Within LDA, rhombohedral BiSbTe3 [#160] is found to have a GH of 27.81 GPa, a modulus of elasticity (Hill average) of 69.59 GPa, an elastic stiffness c11 of 88.72 GPa, an elastic stiffness c12 of 22.49 GPa, an elastic stiffness c13 of 34.53 GPa and an elastic stiffness c33 of 61.19 GPa.

rhombohedral ordered ScIn0.5Ga0.5O3 [#146] was studied in MACE-MPA-0 (machine-learned potential) (remark: without LO-TO splitting), where its highest optical phonon frequency at Γ equals 612 1/cm.

A two-dimensional crystal of zirconium disulfide was studied in PBEsol, where its E_vac − E_CBM equals 5.35 eV.

Within PBE, orthorhombic ordered In0.5Ga0.5P0.5Sb0.5 [#25] (+1.2% biaxial strain in the (100) plane) (remark: without LO-TO splitting) is found to have a highest optical phonon frequency at Γ of 284 1/cm.

monoclinic SnGe2SeTe2 [#8] was studied in PBE, where its volume equals 28.2 Å3/atom.

Within PET-MAD-S 1.6 (machine-learned potential), orthorhombic SnCuAg2 [#31] (-1% biaxial strain in the (001) plane) is found to have an E(ε) − E(0) of 0.985 meV atom⁻¹ and an average in-plane stress (tensile positive) of -0.920 GPa.

Within PBEsol, orthorhombic AlGa2N3 [#71] (-1% uniaxial strain along [001]) is found to have a volume of 9.0 Å3/atom.

Within HSE06@PBE, monoclinic Sn2TeO5 [#15] is found to have a calculated lowest direct band-gap energy E_dir of 2.230 eV.

LaYO3 [P3m1] (-2.4% biaxial strain in the (11-20) plane) was studied in CHGNet 0.3.0+D3(BJ) (machine-learned potential), where its E(ε) − E(0) equals 6.674 meV atom⁻¹ and its average in-plane stress (tensile positive) equals -3.010 GPa.

orthorhombic W6Ti [#69] was studied in PET-OMAD-S (machine-learned potential), where its softest optical mode frequency at q = 0 (negative if unstable) equals 44.21 1/cm.

Within PBE+U, tetragonal HfFeLiO4 [#119] is found to have a net magnetic moment μ of 0.00 μB/atom.

Within PBE+D3(BJ), hexagonal ordered Cd0.5Hg0.5Te [#187] (started as P-6m2) (remark: doubtful: it relaxed to a cell whose proportions differ from the given one's by over 8%) is found to have an average DOS within approximately ±0.2 eV of the Fermi level of 0.258 states/eV per atom and a Fermi velocity averaged over the Fermi surface of 3.580 10⁵ m/s.